Q: What does PET-MAD-S 1.6+D3(BJ) (machine-learned potential) give for tetragonal ordered SrMg$_{0.5}$Zn$_{0.5}$PF (P-4m2) (1 + 1 superlattice)?
A: The K$_{0}$ is 64 GPa.

Task: estimate the MACE-MPA-0 (machine-learned potential) result for orthorhombic WIrCo$_{2}$ (Amm2).
Answer: K$_{0}$ 307 GPa

Q: What does PET-OMat-S (machine-learned potential) give for MgCdCo2Ni2In2 (P-4m2) (1 + 1 superlattice)?
A: The K$_{0}$ is 112 GPa.

Q: What does SevenNet-0+D3(BJ) (machine-learned potential) give for tetragonal InBiV$_{2}$O$_{8}$ (I-4) (1 + 1 superlattice)?
A: The K$_{0}$ is 139 GPa.

Task: estimate the HSE06 hybrid DFT result for trigonal YBiO$_{3}$ (P-3m1) (2 + 2 superlattice).
Answer: K$_{0}$ 142 GPa

Q: What does PET-OMAD-S (machine-learned potential) give for monoclinic VAu$_{2}$ (C2/m)?
A: The K$_{0}$ is 173 GPa.

Task: estimate the PET-OMat-S+D3(BJ) (machine-learned potential) result for Rb2Al2AsP (P2/c) (2 + 2 superlattice).
Answer: K$_{0}$ 31 GPa

Q: What does r2SCAN meta-GGA give for C11b Cr$_{2}$Al?
A: The K$_{0}$ is 200 GPa.

Task: estimate the SevenNet-l3i5 (machine-learned potential) result for tetragonal LaSmMn$_{2}$Ga$_{2}$ (P4mm) (1 + 1 superlattice).
Answer: K$_{0}$ 44 GPa

Q: What does HSE12s give for AlB2-type YB$_{2}$?
A: The K$_{0}$ is 173 GPa.

Task: estimate the SevenNet-0 (machine-learned potential) result for tetragonal SrNiRuSiGe (P-4m2) (2 + 2 superlattice).
Answer: K$_{0}$ 69 GPa

Task: estimate the PET-OMat-S (machine-learned potential) result for monoclinic TiNbPt$_{2}$Si$_{2}$ (P2$_{1}$/c) (2 + 2 superlattice).
Answer: K$_{0}$ 202 GPa

Task: estimate the DFT (PBEsol) result for orthorhombic TiRu$_{2}$ (Cmmm).
Answer: K$_{0}$ 245 GPa

Q: What does SevenNet-0+D3(BJ) (machine-learned potential) give for trigonal BaGaBi (P3m1) (remark: doubtful: it relaxed to a cell whose proportions differ from the given one's by over 8%)?
A: The K$_{0}$ is 32 GPa.

Task: estimate the MACE-MPA-0 (machine-learned potential) result for CrMoB3 (C2/m) (2 + 2 superlattice).
Answer: K$_{0}$ 316 GPa

Q: What does PET-OMat-S (machine-learned potential) give for Mn2FeNi (Cmmm)?
A: The K$_{0}$ is 112 GPa.

Task: estimate the PET-MAD-S 1.6 (machine-learned potential) result for orthorhombic HfZr$_{2}$Rh$_{3}$ (Immm).
Answer: K$_{0}$ 166 GPa

Task: estimate the r2SCAN meta-GGA result for tetragonal MgZnSi (P4$_{2}$/mmc) (1 + 1 superlattice).
Answer: K$_{0}$ 66 GPa

Q: What does SevenNet-l3i5 (machine-learned potential) give for MoPd2 (I4/mmm)?
A: The K$_{0}$ is 180 GPa.

Task: estimate the MACE-MPA-0 (machine-learned potential) result for trigonal ordered AgAl$_{0.5}$Ga$_{0.5}$O$_{2}$ (P-3m1) (3 + 3 superlattice).
Answer: K$_{0}$ 147 GPa

Task: estimate the PET-OMAD-S (machine-learned potential) result for monoclinic AlGaTeSSe (Pc) (2 + 2 superlattice).
Answer: K$_{0}$ 24 GPa

Task: estimate the MACE-MPA-0 (machine-learned potential) result for Nb2Ir3Ru3 (P-3m1) (2 + 2 superlattice).
Answer: K$_{0}$ 317 GPa

Task: estimate the PET-OMat-S (machine-learned potential) result for rhombohedral Hf$_{2}$CoIrNi$_{2}$Si$_{6}$ (R3m) (1 + 1 superlattice).
Answer: K$_{0}$ 154 GPa

Task: estimate the PET-OMat-S (machine-learned potential) result for monoclinic La$_{2}$NiPtCu$_{4}$ (Pc) (2 + 2 superlattice).
Answer: K$_{0}$ 79 GPa